{"compound": "amorphous InGaZnO4 of low density (4.75 g/cm³)", "system": "O atom (bonded to 1 In, 1 Ga and 1 Zn at 1.83 to 2.12 Å), defect-free, quenched sample 1", "method": "r2SCAN", "remark": "such values missed their lab check; a learned potential made the glass; the sign means little, as η is near 1", "electric quadrupole coupling constant C_Q of the O-17 nucleus [MHz]": -5.19, "asymmetry parameter of the nuclear quadrupole interaction": 0.96}
{"compound": "SiO₂ in non-crystalline form", "system": "reaction Si-O + H2S → Si-SH + H-O of one molecule with one Si-O bond, attack on Si bonded to 4 O, cleaving one 1.64 Å bond to O that bridges 2 Si at 128°, site chosen for low product energy", "method": "r2SCAN+rVV10", "remark": "this method missed its lab check on reaction energies; a learned potential made the glass", "reaction free energy ΔG (T = 25 °C, p = 1 bar for each gas) [eV]": 0.58, "reaction free energy ΔG (T = 400 °C, p = 1 bar for each gas) [eV]": 1.18, "reaction free energy ΔG (T = 900 °C, p = 1 bar for each gas) [eV]": 1.94}